Simulation summary

DFT (PBEsol) predicts that Mn2SiSe4 (space group No. 121) has a S-wave velocity of the polycrystalline material of 1.709 km s⁻¹ and a θ_D^el of 197.8 K. r2SCAN meta-GGA gives TaIr3 intermetallic (space group No. 59) a S-wave velocity of the polycrystalline material of 3.012 km s⁻¹ and a θ_D^el of 404.9 K.